Computed values

r2SCAN+rVV10 gives kesterite SnMgCu2Se4 a density of 5.13 g/cm³, an energy above competing phases of 29 meV/atom and a cohesive energy of 3.63 eV/atom. As measured, SnMgCu2Se4 (tetragonal, I-42m) has a density of 5.188 g/cm³ (directly measured density).
DFT (r2SCAN) gives Ni28Si42N (No. 1) (non-spin-polarized) a density of 5.20 g/cm³, a cohesive energy of 5.02 eV/atom and a states at Fermi level of 0.266 per eV per atom.
r2SCAN+rVV10 predicts that trirutile-type Ta2MgO6 has a density of 7.87 g/cm³, an energy above competing phases of 7 meV/atom and a cohesive energy of 7.13 eV/atom.
DFT (r2SCAN) gives MgC2 (magnesium carbide) (No. 136) a density of 2.10 g/cm³, an energy above competing phases of 310 meV/atom and a cohesive energy of 5.34 eV/atom. When MgC2 (P42/mnm) is measured, the density is 2.07 g/cm³ (tetragonal).
DFT (r2SCAN) gives CuIn8P7F48 (No. 1) a density of 3.48 g/cm³, an energy above competing phases of 92 meV/atom and a cohesive energy of 3.97 eV/atom.
DFT (r2SCAN) gives Ga2Ag2SeS3 (No. 5) a density of 4.94 g/cm³, an energy above competing phases of 3 meV/atom and a cohesive energy of 3.46 eV/atom.
DFT (r2SCAN) predicts that HfS2 (hafnium sulfide) (No. 227) has a density of 5.80 g/cm³, an energy above competing phases of 9 meV/atom and a cohesive energy of 5.89 eV/atom. In experiments on HfS2 (hexagonal, P-3m1), the density is 6 g/cm³.
r2SCAN+U predicts that K2CoO2 (potassium cobalt oxide) (No. 14) has a density of 2.95 g/cm³ and an energy above competing phases of 7 meV/atom.